Simulation summary

Calculations on a surface Co atom (bonded to H and 9 Co, and to C of the adsorbate; 0.1 Å above the adsorbate-free surface's top heavy atom) beside reacted Pt(MeCp)Me3 (split into C7H10Pt (on Co) and 2 × CH3 (on Co)) on Co(0001) (clean surface) (at a coverage of 1.19/nm²) with r²SCAN ΔSCF on r²SCAN+rVV10 geometries (remark: its lab check passed, but had no case like this; its calibration, in a metal, may not carry over; other products may be lower; about the mean of a spin-split line) yield a core-level Co 2p3/2 binding energy (from the Fermi level, calibrated to one measured line) of 778.40 eV.
With r²SCAN ΔSCF on r²SCAN+rVV10 geometries, we obtain for a surface Co atom (bonded to 7 Si, and to Si of the adsorbate; 0.5 Å below the adsorbate-free surface's top heavy atom) beside reacted SiH2I2 (split into SiH2 (on Co and Si) and 2 × I (on Co and Si)) on bare CoSi2(111) slab whose topmost trilayer is Si–Co–Si (at a coverage of 0.91/nm²) (remark: its lab check passed, but had no case like this; its calibration, in a metal, may not carry over; other products may be lower) a core-level Co 2p3/2 binding energy (from the Fermi level, calibrated to one measured line) of 778.55 eV.